Calculated properties

The complex formed by tin incorporated on the hafnium sublattice and a copper interstitial defect in monoclinic HfO2 (space group P21/c) (charge +2, spin 1/2, about C1 symmetry, nucleus: Cu with 4 O at 1.90 to 1.93 Å, 1 Sn at 2.53 Å and 1 Hf at 2.56 Å, part of the defect and with the most spin) was studied in r2SCAN on HSE06 geometries, where its site spin magnetisation (Voronoi-cell integration) equals 0.576 electrons.
F on O's site next to Si on Hf's site in HfSiO4 (space group I41/amd) (charge 0, spin 1/2, about C1 symmetry, nucleus: F with 1 Si at 1.62 Å and 1 Hf at 2.43 Å, part of the defect, 2.78 Å from the atom with the most spin) was studied in PBEsol on HSE06 geometries, where its site spin magnetisation (Voronoi-cell integration) equals 0.039 electrons.
Chromium incorporated on the silicon sublattice in 3C-SiC (space group F-43m) (3C polytype, charge 0, spin 1, about Td symmetry, nucleus: Cr with 4 C at 1.95 Å, part of the defect and with the most spin) was studied in r2SCAN on HSE06 geometries, where its site spin magnetisation (Voronoi-cell integration) equals 2.069 electrons.
Sb on N's site in wurtzite AlN (space group P63mc) (charge +2, spin 1, about Cs symmetry, nucleus: Al with 4 N at 1.84 to 1.95 Å and 1 Al at 2.58 Å, 4.68 Å from the atom with the most spin, mean of 2 alike) was studied in HSE06, where its site spin magnetisation (Voronoi-cell integration) equals 0.010 electrons, its atomic s spin population ρs (PAW sphere) equals 0.001 electrons, its site-projected net spin of p character (PAW sphere) equals 0.005 electrons and its d-orbital spin population in the atom's PAW sphere equals 0.002 electrons.
The complex formed by tantalum incorporated on the hafnium sublattice and yttrium incorporated on the zirconium sublattice in ZrHfO4 (space group Pc) (polar orthorhombic phase, Hf and Zr in alternate (001) planes, charge -1, spin 1/2, about C1 symmetry, nucleus: Y with 7 O at 2.19 to 2.37 Å, part of the defect, 3.71 Å from the atom with the most spin) was studied in DD-PBE0 on HSE06 geometries, where its site spin magnetisation (Voronoi-cell integration) equals 0.000 electrons.
The complex formed by substitutional bismuth and substitutional sulfur in diamond cubic Si (space group Fd-3m) (charge 0, spin 1/2, about Cs symmetry, nucleus: Si with 4 Si at 2.36 to 2.37 Å, 5.85 Å from the atom with the most spin, mean of 2 alike) was studied in DD-PBE0 on HSE06 geometries (remark: probably depends on the cell's size), where its site spin magnetisation (Voronoi-cell integration) equals 0.009 electrons.
Sc on Mg's site next to a vacancy of Mg in MgO (space group Fm-3m) (charge +1, spin 1, about C2v symmetry, nucleus: Sc with 6 O at 2.04 to 2.18 Å, part of the defect, 4.6 Å from the atom with the most spin) was studied in PBEsol on HSE06 geometries (remark: HSE06, which gave the structure, may spread the hole too far), where its site spin magnetisation (Voronoi-cell integration) equals 0.000 electrons.
Within HSE06, Cl on O's site next to Zr on Al's site in α-Al2O3 (space group R-3c) (charge 0, spin 1, about C1 symmetry, nucleus: Zr with 5 O at 2.11 to 2.31 Å and 1 Cl at 2.35 Å, part of the defect and with the most spin) (remark: the ground state is unsure) is found to have a site spin magnetisation (Voronoi-cell integration) of 1.277 electrons, an atomic s spin population ρs (PAW sphere) of 0.095 electrons, a site-projected net spin of p character (PAW sphere) of -0.004 electrons, a d-orbital spin population in the atom's PAW sphere of 0.954 electrons and a f-orbital spin population in the atom's PAW sphere of 0.002 electrons.
The complex formed by lanthanum incorporated on the zirconium sublattice and yttrium incorporated on the zirconium sublattice in zircon-type ZrSiO4 (charge 0, spin 1, about C1 symmetry, nucleus: Si with 4 O at 1.60 to 1.62 Å, 6.5 Å from the atom with the most spin) was studied in HSE06 (remark: the defect's images may have set the spin's place), where its site spin magnetisation (Voronoi-cell integration) equals -0.019 electrons, its atomic s spin population ρs (PAW sphere) equals -0.004 electrons, its site-projected net spin of p character (PAW sphere) equals -0.011 electrons and its d-orbital spin population in the atom's PAW sphere equals -0.005 electrons.
Within DD-PBE0 on HSE06 geometries, technetium incorporated on the indium sublattice in cubic In2O3 (charge +3, spin 1/2, on the In site with 6 O at a mean 2.19 Å, about C2 symmetry, nucleus: In with 6 O at 2.10 to 2.39 Å, 3.92 Å from the atom with the most spin, mean of 2 alike) is found to have a site spin magnetisation (Voronoi-cell integration) of 0.001 electrons.
Within HSE06, Cr on Ga's site in zinc-blende GaP (space group F-43m) (charge -2, spin 5/2, about Td symmetry, nucleus: P with 4 Ga at 2.35 to 2.37 Å, 5.97 Å from the atom with the most spin, mean of 12 alike) is found to have a site spin magnetisation (Voronoi-cell integration) of 0.011 electrons, an atomic s spin population ρs (PAW sphere) of 0.003 electrons and a site-projected net spin of p character (PAW sphere) of 0.004 electrons.
Yttrium incorporated on the germanium sublattice in α-quartz GeO2 (space group P3121) (charge 0, spin 1/2, about C1 symmetry, nucleus: Ge with 4 O at 1.74 Å, 3.69 Å from the atom with the most spin) was studied in DD-PBE0 on HSE06 geometries (remark: a lower, rearranged state exists), where its site spin magnetisation (Voronoi-cell integration) equals 0.000 electrons.
Within PBEsol on HSE06 geometries, Sn on Ga's site next to interstitial H in zinc-blende GaAs (space group F-43m) (charge +1, spin 1/2, about C3v symmetry, nucleus: Ga with 4 As at 2.45 to 2.47 Å, 4.09 Å from the atom with the most spin, mean of 3 alike) (remark: this charge is never the stable one) is found to have a site spin magnetisation (Voronoi-cell integration) of 0.019 electrons.
Within HSE06, the complex formed by gallium incorporated on the tin sublattice and a hydrogen interstitial defect in rutile SnO2 (charge +1, spin 1/2, about C1 symmetry, nucleus: Sn with 6 O at 2.06 to 2.08 Å, 4.67 Å from the atom with the most spin) is found to have a site spin magnetisation (Voronoi-cell integration) of -0.001 electrons.
Bismuth incorporated on the silicon sublattice in sinoite (Si2N2O) (charge 0, spin 1/2, about C1 symmetry, nucleus: Si with 1 O at 1.63 Å and 3 N at 1.72 to 1.73 Å, 1.63 Å from the atom with the most spin) was studied in DD-PBE0 on HSE06 geometries, where its site spin magnetisation (Voronoi-cell integration) equals -0.004 electrons.
A silver interstitial defect in beta-Si3N4 (space group P63/m) (charge 0, spin 1/2, about C3h symmetry, nucleus: Ag with 9 N at 2.53 to 2.86 Å and 3 Si at 2.71 Å, part of the defect and with the most spin) was studied in r2SCAN on HSE06 geometries, where its site spin magnetisation (Voronoi-cell integration) equals 0.414 electrons.